Computed values

We ran ωB97M-V//PBE0-D3(BJ) on the gas-phase reaction Ir(iPr-amd)(cod) + NH3 → Ir(NH2)(cod) + HiPr-amd (cod: 1,5-cyclooctadiene, iPr-amd: N,N'-diisopropylacetamidinato) (remark: not checked against measurements; the saddle lies below the separated products; the barrier from the reactants' complex may be much higher) and found that its activation enthalpy at 298 K (one step, from separated reactants) is 11.5 kJ/mol, its Gibbs energy of activation at 298 K and 1 bar (one step, from separated reactants) is 61 kJ/mol, its Gibbs energy of activation at 500 K and 1 bar (one step, from separated reactants) is 94 kJ/mol and its Gibbs energy of activation at 700 K and 1 bar (one step, from separated reactants) is 127 kJ/mol.
When the gas-phase dissociation Ni(MeCp)(OH)⁻ → Ni(OH) + MeCp⁻ is calculated with ωB97M-V//ωB97X-D3(BJ) (remark: not checked against measurements; the double hybrid and the other functionals disagree), the dissociation energy at 0 K is 2.77 eV.
When a Ga atom (bonded to 4 O; to 5 O without the defect; 2.49 Å from the defect) at an O vacancy (charge 0; the missing O was bonded to 1 In and 2 Ga; nearest metals In at 1.4 Å, Ga at 2.0 Å, Ga at 2.5 Å, Zn at 3.5 Å and Ga at 3.5 Å) in amorphous mixed oxide of indium, gallium and zinc in the atomic proportions 2:3:1 is calculated with r2SCAN (remark: such values missed their lab check; a learned potential made the glass), the quadrupole coupling C_Q of ⁷¹Ga is -12.5 MHz and the field-gradient asymmetry η is 0.86.
We ran HSE06 on a nickel interstitial defect (Ni_i) in monoclinic HfO2 (q = -1, S = 1/2, approximately C1 symmetry) (remark: this charge is never the stable one) and found that its net spin on all the Hf atoms is 0.17 electrons, its net spin on all the Ni atoms is 0.66 electrons and its net spin on all the O atoms is 0.17 electrons.